Computed values

Within r²SCAN on HSE06 geometries, Pt on Ga's site in zinc-blende GaP (F-43m) (charge -2, spin 1/2, about Cs symmetry, nucleus: Pt with 4 P at 2.32 to 2.33 Å, part of the defect and with the most spin) (remark: transition-metal guests' couplings missed their lab check; the orbital term is left out, and may be large; in a test radical the isotropic part was over 25% off the all-electron value) is found to have a ¹⁹⁵Pt dipolar hyperfine constant A<sub>dip</sub> (A<sub>∥</sub> = A<sub>iso</sub> + 2A_dip) of 243 MHz.

A platinum atom occupying a tin lattice site in rutile tin dioxide (P4<sub>2</sub>/mnm) (charge +1, spin 1/2, about D2h symmetry, nucleus: Pt with 6 O at 1.94 to 2.00 Å, part of the defect and with the most spin) was studied in HSE06 (remark: transition-metal guests' couplings missed their lab check; the orbital term is left out, and may be large), where its ¹⁹⁵Pt dipolar hyperfine constant A<sub>dip</sub> (A<sub>∥</sub> = A<sub>iso</sub> + 2A_dip) equals -202 MHz.